First-principles data

Experimentally, ZnO (P63mc) has a density of 5.606 g/cm³ (bulk) and a cohesive energy of 3.8 eV per atom (heat of atomization, solid oxide).
Task: estimate the DFT (r2SCAN) result for ZnO [Pm-3n].
Answer: density 4.67 g/cm³, energy above competing phases 102 meV/atom and cohesive energy 3.69 eV/atom

Q: What does r2SCAN+rVV10 give for triclinic Ag3Al5S9 [P1, triclinic]?
A: The density is 3.45 g/cm³, the energy above competing phases is 58 meV/atom and the cohesive energy is 4.24 eV/atom.

Task: estimate the r2SCAN+rVV10 result for orthorhombic CuBS2 [Cmc21, orthorhombic].
Answer: density 3.36 g/cm³, energy above competing phases 102 meV/atom and cohesive energy 4.51 eV/atom

Q: What does DFT (r2SCAN) give for tetragonal LaRuAl [P4/nmm, tetragonal]?
A: The density is 6.92 g/cm³, the energy above competing phases is 73 meV/atom, the cohesive energy is 5.11 eV/atom and the states at Fermi level is 0.65 per eV per atom.